Computed values

The gallium-beryllium pair (Ga_{As}–Be_{Ga}) in cubic GaAs (defect charge -1, point group C3v) was studied in RPBE at r²SCAN's lattice, where its average distance between the defect Be and its 3 neighbouring As atoms in a supercell of 64 lattice sites sampled at a single k-point equals 2.202 Å.